With optB88-vdW//rev-vdW-DF2, we obtain for the reaction Hdmpd* → dmpd* + H* on Ru(10-11) (Hdmpd: 2,4-dimethyl-1,3-pentadiene, dmpd: 2,4-dimethylpentadienyl) (remark: the same calculation in rev-vdW-DF2 missed its lab check) a reaction barrier measured from the adsorbed reactant of 0.46 eV and a transition-state energy relative to the gas-phase reactant of -2.20 eV.